Simulation summary

crystal, system, method, remark, "segregation energy from its most stable form, off the lattice sites beside an empty Si site, in bulk NiSi2 (negative if bound) (most stable site) [eV]"
C substituting for Si at the Σ5 (210)[001] symmetric tilt grain boundary in fluorite NiSi2, one solute atom per 1.30 nm², RPBE, not checked against measurements; the solute relaxes over 1 Å off that site, -2.03